Simulation summary

With PBE+D3(BJ), we obtain for W2Mo2S7Se (space group Cm) (+1% uniaxial strain along [001]) a longest S bond length in the first coordination shell of 2.421 Å and a strain averaged over the two transverse directions of -0.171 %. With rev-vdW-DF2, we obtain for CrPtS4 (space group P2/m) (-0.75% uniaxial strain along [001]) a longest S bond length in the first coordination shell of 2.410 Å and a strain averaged over the two transverse directions of 0.246 %. Calculations on monoclinic MoSTe (space group Cm) ([001] axis strained uniaxially by +4.5%) with PBE+D3(BJ) yield a longest S bond length in the first coordination shell of 2.424 Å and a strain averaged over the two transverse directions of -1.247 %. Calculations on monoclinic SnSSe (space group C2/m) ([010] axis strained uniaxially by +0.5%) with PBE+D3(BJ) yield a longest S bond length in the first coordination shell of 2.617 Å and a strain averaged over the two transverse directions of -0.155 %. With rev-vdW-DF2, we obtain for orthorhombic Ge₂SSe (space group Pmn2₁) (ε_biax = +1.6% in the (010) plane) a longest S bond length in the first coordination shell of 2.509 Å and a strain component in the direction normal to (010) of -0.716 %. With DFT (PBEsol), we obtain for orthorhombic VBaO₂S (space group Pmm2) ([010] axis strained uniaxially by +2.25%) a longest S bond length in the first coordination shell of 2.365 Å. Calculations on orthorhombic Pb₄SSeTe₂ (space group Pmm2) (ε_biax = +0.8% in the (001) plane) with DFT (PBE) yield a longest S bond length in the first coordination shell of 3.226 Å and a strain component in the direction normal to (001) of -0.577 %. Calculations on monoclinic Mo₄S₅Se₃ (space group Cm) (ε_biax = -2.4% in the (100) plane) with PBE+D3(BJ) yield a longest S bond length in the first coordination shell of 2.391 Å and a strain component in the direction normal to (100) of 0.912 %. Calculations on costibite CoSbS (space group Pmn2₁) (at 5 gigapascals) with DFT (PBEsol) yield a longest S bond length in the first coordination shell of 2.522 Å and a volume change of -3.429 %. Calculations on Na2KS3 (space group Amm2) (+0.75% uniaxial strain along [100]) with DFT (PBE) yield a longest S bond length in the first coordination shell of 2.152 Å and a strain averaged over the two transverse directions of -0.162 %. Calculations on monoclinic SrC₂N₂S₂ (space group C2/c) (ε_biax = -3% in the (001) plane) with r2SCAN meta-GGA yield a longest S bond length in the first coordination shell of 1.616 Å and a strain component in the direction normal to (001) of 2.066 %. With r2SCAN+D3(BJ), we obtain for orthorhombic AlPS₄ (space group I222) (ε_biax = +0.8% in the (001) plane) a longest S bond length in the first coordination shell of 2.254 Å and a strain component in the direction normal to (001) of -0.971 %. With rev-vdW-DF2, we obtain for monoclinic Mo₂W₂STe₇ (space group Pm) ([100] axis strained uniaxially by -1%) a longest S bond length in the first coordination shell of 2.456 Å and a strain averaged over the two transverse directions of 0.204 %. Calculations on orthorhombic AgNa₃S₂ (space group Ibam) (ε_biax = +1% in the (001) plane) with DFT (PBEsol) yield a longest S bond length in the first coordination shell of 2.364 Å and a strain component in the direction normal to (001) of -1.006 %. Calculations on orthorhombic AlCd₂AgS₄ (space group Pmn2₁) (ε_biax = +3% in the (001) plane) with DFT (PBEsol) yield a longest S bond length in the first coordination shell of 2.586 Å and a strain component in the direction normal to (001) of -2.634 %. Calculations on orthorhombic Hg₃CuS₄ (space group Pmm2) (ε_biax = +1% in the (010) plane) with DFT (PBEsol) yield a longest S bond length in the first coordination shell of 2.559 Å and a strain component in the direction normal to (010) of -1.026 %. Calculations on Cd3HgZn2S6 (space group Cm) (+1.2% uniaxial strain along [100]) with r2SCAN meta-GGA yield a longest S bond length in the first coordination shell of 2.591 Å and a strain averaged over the two transverse directions of -0.410 %. With DFT (PBE), we obtain for AuSbS2 (space group C2/m) (at 2 GPa) a longest S bond length in the first coordination shell of 2.784 Å and a volume change of -4.119 %. Calculations on monoclinic PtHfS₄ (space group P2/m) (ε_biax = +1% in the (100) plane) with PBE+D3(BJ) yield a longest S bond length in the first coordination shell of 2.549 Å and a strain component in the direction normal to (100) of -0.892 %. Calculations on orthorhombic ZnBaOS (space group Cmcm) ([100] axis strained uniaxially by -2%) with r2SCAN meta-GGA yield a longest S bond length in the first coordination shell of 2.307 Å and a strain averaged over the two transverse directions of 0.592 %. Calculations on orthorhombic PdSeS (space group Pca2₁) with rev-vdW-DF2 yield a longest S bond length in the first coordination shell of 2.359 Å. Calculations on HgGa2S4 (space group Ama2) with r2SCAN meta-GGA yield a longest S bond length in the first coordination shell of 2.548 Å. With PBE+D3(BJ), we obtain for monoclinic In₆TeSSe₄ (space group Cm) (ε_biax = -1.2% in the (001) plane) a longest S bond length in the first coordination shell of 2.611 Å and a strain component in the direction normal to (001) of 2.689 %. Calculations on orthorhombic Mo₃WS₂Te₆ (space group Imm2) ([100] axis strained uniaxially by -0.75%) with rev-vdW-DF2 yield a longest S bond length in the first coordination shell of 2.450 Å and a strain averaged over the two transverse directions of 0.163 %. With rev-vdW-DF2, we obtain for Ge8SSe7 (space group Pm) (-2.4% biaxial strain in the (001) plane) a longest S bond length in the first coordination shell of 2.466 Å and a strain component in the direction normal to (001) of 0.731 %. Calculations on orthorhombic HfP₂S₆ (space group Fdd2) with r2SCAN meta-GGA yield a longest S bond length in the first coordination shell of 2.031 Å. Calculations on monoclinic PtZrS₄ (space group C2/m) (ε_biax = -0.75% in the (100) plane) with PBE+D3(BJ) yield a longest S bond length in the first coordination shell of 2.560 Å and a strain component in the direction normal to (100) of 0.568 %. Calculations on NiPS3 (space group C2/m) (+0.5% uniaxial strain along [100]) with PBE+D3(BJ) yield a longest S bond length in the first coordination shell of 2.044 Å and a strain averaged over the two transverse directions of -0.101 %. Calculations on monoclinic Mo₄SSeTe₆ (space group Pm) ([010] axis strained uniaxially by -0.75%) with rev-vdW-DF2 yield a longest S bond length in the first coordination shell of 2.436 Å and a strain averaged over the two transverse directions of 0.159 %. With DFT (PBEsol), we obtain for orthorhombic Al₂MgS₄ (space group Pnma) (ε_biax = +1.5% in the (010) plane) a longest S bond length in the first coordination shell of 2.637 Å and a strain component in the direction normal to (010) of -0.987 %. With rVV10, we obtain for triclinic Sn₄Ge₄Te₉S₃ (space group P1) ([100] axis strained uniaxially by -3%) a longest S bond length in the first coordination shell of 2.293 Å and a strain averaged over the two transverse directions of 1.004 %. Calculations on monoclinic Pd₂Se₃S (space group Pc) (at 2 gigapascals) with rev-vdW-DF2 yield a longest S bond length in the first coordination shell of 2.541 Å and a volume change of -7.589 %.